DFT results

compound, space group, functional, result
BaNi2P2, No. 139, DFT (r2SCAN), unscreened plasma energy of free electrons 4.96 eV; least unscreened plasma energy over polarisations 3.11 eV; lowest plasmon 13.09 eV; plasmonic quality −ε1/ε2 at 633 nm 0.12; sunlight absorbed by an opaque piece 47 %; daylight through a 10 nm film 53 %
Y2Pd4CuGa3, P-4m2, DFT (r2SCAN), unscreened plasma energy of free electrons 4.51 eV; least unscreened plasma energy over polarisations 3.77 eV; lowest plasmon 12.95 eV; plasmonic quality −ε1/ε2 at 633 nm 0.95; sunlight absorbed by an opaque piece 34 %; daylight through a 10 nm film 42 %
CuCo2Se4, No. 12, DFT (r2SCAN), unscreened plasma energy of free electrons 2.90 eV; least unscreened plasma energy over polarisations 2.19 eV; lowest plasmon 21.13 eV; sunlight absorbed by an opaque piece 48 %; daylight through a 10 nm film 24 %; width of hyperbolic range 0.00 eV
La2Ni4RhSi3, No. 115, DFT (r2SCAN), unscreened plasma energy of free electrons 3.89 eV; least unscreened plasma energy over polarisations 2.18 eV; lowest plasmon 14.64 eV; plasmonic quality −ε1/ε2 at 633 nm 0.37; sunlight absorbed by an opaque piece 42 %; daylight through a 10 nm film 34 %
V9Cu, No. 65, DFT (r2SCAN), unscreened plasma energy of free electrons 5.83 eV; least unscreened plasma energy over polarisations 3.87 eV; lowest plasmon 10.75 eV; sunlight absorbed by an opaque piece 35 %; daylight through a 10 nm film 21 %; width of hyperbolic range 0.00 eV
BaSrSn3, Cmcm, DFT (r2SCAN), unscreened plasma energy of free electrons 2.80 eV; least unscreened plasma energy over polarisations 1.65 eV; lowest plasmon 11.01 eV; sunlight absorbed by an opaque piece 54 %; daylight through a 10 nm film 35 %; width of hyperbolic range 0.20 eV
Ca3HfNb3N8, No. 166, DFT (r2SCAN), unscreened plasma energy of free electrons 3.03 eV; least unscreened plasma energy over polarisations 2.72 eV; lowest plasmon 1.02 eV; width of clear window above plasmon 0.10 eV; sunlight absorbed by an opaque piece 68 %; daylight through a 10 nm film 54 %
Sc4SiTeSe2, No. 10, DFT (r2SCAN), unscreened plasma energy of free electrons 3.69 eV; least unscreened plasma energy over polarisations 2.84 eV; lowest plasmon 17.54 eV; sunlight absorbed by an opaque piece 58 %; daylight through a 10 nm film 42 %; width of hyperbolic range 0.22 eV
MgZn5Ga2, Immm, DFT (r2SCAN), unscreened plasma energy of free electrons 6.95 eV; least unscreened plasma energy over polarisations 6.46 eV; lowest plasmon 12.68 eV; plasmonic quality −ε1/ε2 at 633 nm 0.51; sunlight absorbed by an opaque piece 25 %; daylight through a 10 nm film 13 %
PdPt2In2, No. 15, DFT (r2SCAN), unscreened plasma energy of free electrons 5.02 eV; least unscreened plasma energy over polarisations 4.19 eV; plasmonic quality −ε1/ε2 at 633 nm 0.42; sunlight absorbed by an opaque piece 37 %; daylight through a 10 nm film 33 %; width of hyperbolic range 0.00 eV
NiHfTe2, Cmce, r²SCAN+rVV10, unscreened plasma energy of free electrons 1.69 eV; least unscreened plasma energy over polarisations 0.95 eV; lowest plasmon 17.96 eV; sunlight absorbed by an opaque piece 61 %; daylight through a 10 nm film 42 %; width of hyperbolic range 0.00 eV
CaNi2CuGa4, No. 166, DFT (r2SCAN), unscreened plasma energy of free electrons 5.76 eV; least unscreened plasma energy over polarisations 3.09 eV; lowest plasmon 13.92 eV; plasmonic quality −ε1/ε2 at 633 nm 0.26; sunlight absorbed by an opaque piece 37 %; daylight through a 10 nm film 37 %
YAgZnGa2, I-4m2, DFT (r2SCAN), unscreened plasma energy of free electrons 5.90 eV; least unscreened plasma energy over polarisations 5.39 eV; lowest plasmon 13.34 eV; plasmonic quality −ε1/ε2 at 633 nm 0.16; sunlight absorbed by an opaque piece 40 %; daylight through a 10 nm film 31 %
Sc3S2, No. 167, DFT (r2SCAN), unscreened plasma energy of free electrons 2.73 eV; least unscreened plasma energy over polarisations 2.48 eV; lowest plasmon 4.31 eV; width of clear window above plasmon 0.00 eV; plasmonic quality −ε1/ε2 at 633 nm 0.15; sunlight absorbed by an opaque piece 50 %
LaPtZnAl2, No. 129, DFT (r2SCAN), unscreened plasma energy of free electrons 4.44 eV; least unscreened plasma energy over polarisations 3.09 eV; lowest plasmon 13.86 eV; plasmonic quality −ε1/ε2 at 633 nm 0.35; sunlight absorbed by an opaque piece 38 %; daylight through a 10 nm film 29 %
SrLaPd4Si4, No. 123, DFT (r2SCAN), unscreened plasma energy of free electrons 4.84 eV; least unscreened plasma energy over polarisations 4.64 eV; lowest plasmon 14.15 eV; plasmonic quality −ε1/ε2 at 633 nm 0.74; sunlight absorbed by an opaque piece 39 %; daylight through a 10 nm film 51 %
ScPtGaAl, No. 36, DFT (r2SCAN), unscreened plasma energy of free electrons 4.04 eV; least unscreened plasma energy over polarisations 3.15 eV; lowest plasmon 15.90 eV; plasmonic quality −ε1/ε2 at 633 nm 0.10; sunlight absorbed by an opaque piece 44 %; daylight through a 10 nm film 25 %
TiMnFe2, P4/mmm, DFT (r2SCAN), unscreened plasma energy of free electrons 4.05 eV; least unscreened plasma energy over polarisations 3.81 eV; lowest plasmon 15.08 eV; sunlight absorbed by an opaque piece 42 %; daylight through a 10 nm film 19 %; width of hyperbolic range 0.00 eV
Sr2IrZn, Amm2, DFT (r2SCAN), unscreened plasma energy of free electrons 3.40 eV; least unscreened plasma energy over polarisations 2.42 eV; lowest plasmon 6.59 eV; plasmonic quality −ε1/ε2 at 633 nm 0.14; sunlight absorbed by an opaque piece 50 %; daylight through a 10 nm film 36 %
SrPtSi2, Cmcm, DFT (r2SCAN), unscreened plasma energy of free electrons 4.83 eV; least unscreened plasma energy over polarisations 2.87 eV; lowest plasmon 15.53 eV; plasmonic quality −ε1/ε2 at 633 nm 0.07; sunlight absorbed by an opaque piece 44 %; daylight through a 10 nm film 40 %
Hf2Ti3C4, C2/m, DFT (r2SCAN), unscreened plasma energy of free electrons 3.53 eV; least unscreened plasma energy over polarisations 2.55 eV; lowest plasmon 21.18 eV; sunlight absorbed by an opaque piece 52 %; daylight through a 10 nm film 30 %; width of hyperbolic range 0.00 eV
Al5Si, Cm, DFT (r2SCAN), unscreened plasma energy of free electrons 11.01 eV; least unscreened plasma energy over polarisations 10.51 eV; lowest plasmon 16.65 eV; plasmonic quality −ε1/ε2 at 633 nm 3.1; sunlight absorbed by an opaque piece 7 %; daylight through a 10 nm film 7 %
Sc8P4S3, No. 12, DFT (r2SCAN), unscreened plasma energy of free electrons 3.04 eV; least unscreened plasma energy over polarisations 2.90 eV; lowest plasmon 18.14 eV; sunlight absorbed by an opaque piece 56 %; daylight through a 10 nm film 53 %; width of hyperbolic range 0.00 eV
Sr3Mg3In8, No. 71, DFT (r2SCAN), unscreened plasma energy of free electrons 3.64 eV; least unscreened plasma energy over polarisations 2.91 eV; lowest plasmon 11.09 eV; plasmonic quality −ε1/ε2 at 633 nm 0.15; sunlight absorbed by an opaque piece 36 %; daylight through a 10 nm film 16 %
Ca2RhSi3, Fmmm, DFT (r2SCAN), unscreened plasma energy of free electrons 3.74 eV; least unscreened plasma energy over polarisations 1.68 eV; lowest plasmon 14.16 eV; plasmonic quality −ε1/ε2 at 633 nm 0.04; sunlight absorbed by an opaque piece 49 %; daylight through a 10 nm film 43 %
Hf2TaGe6, No. 21, DFT (r2SCAN), unscreened plasma energy of free electrons 4.68 eV; least unscreened plasma energy over polarisations 4.44 eV; lowest plasmon 18.79 eV; sunlight absorbed by an opaque piece 41 %; daylight through a 10 nm film 15 %; width of hyperbolic range 0.00 eV
PdAu2, No. 12, DFT (r2SCAN), unscreened plasma energy of free electrons 6.47 eV; least unscreened plasma energy over polarisations 6.28 eV; plasmonic quality −ε1/ε2 at 633 nm 0.41; sunlight absorbed by an opaque piece 35 %; daylight through a 10 nm film 29 %; mean interband ε2 from 800 to 2500 nm 19
Cs3Pb4Cl12, No. 204, r²SCAN+rVV10, unscreened plasma energy of free electrons 1.82 eV; lowest plasmon 0.96 eV; interband onset 2.79 eV; width of clear window above plasmon 1.83 eV; sunlight absorbed by an opaque piece 85 %; daylight through a 10 nm film 92 %
Y4Au3Zn, No. 25, DFT (r2SCAN), unscreened plasma energy of free electrons 2.95 eV; least unscreened plasma energy over polarisations 2.37 eV; lowest plasmon 12.74 eV; plasmonic quality −ε1/ε2 at 633 nm 0.68; sunlight absorbed by an opaque piece 38 %; daylight through a 10 nm film 38 %
ZrNb3V8, No. 156, DFT (r2SCAN), unscreened plasma energy of free electrons 2.63 eV; least unscreened plasma energy over polarisations 2.51 eV; lowest plasmon 10.19 eV; plasmonic quality −ε1/ε2 at 633 nm 0.02; sunlight absorbed by an opaque piece 36 %; daylight through a 10 nm film 11 %
Cu3Ag, C2/m, DFT (r2SCAN), unscreened plasma energy of free electrons 8.25 eV; least unscreened plasma energy over polarisations 7.96 eV; plasmonic quality −ε1/ε2 at 633 nm 1.7; sunlight absorbed by an opaque piece 19 %; daylight through a 10 nm film 43 %; width of hyperbolic range 0.00 eV
MnNiZn2, No. 225, DFT (r2SCAN), unscreened plasma energy of free electrons 6.56 eV; lowest plasmon 13.94 eV; plasmonic quality −ε1/ε2 at 633 nm 0.34; sunlight absorbed by an opaque piece 40 %; daylight through a 10 nm film 38 %; mean interband ε2 from 800 to 2500 nm 8.5